First-principles data

MoGe2P6 [No. 2] was studied in HSE06, where its calculated band gap equals 0.59 eV.

Sn2W3 [No. 164] was studied in r2SCAN, where its calculated band gap equals 0.00 eV.

Within r2SCAN, CsMgCl3·6H2O [No. 15] is found to have a calculated band gap of 5.57 eV.

Within HSE06+D3, BTe2O4F3 [No. 7] is found to have a calculated band gap of 5.00 eV.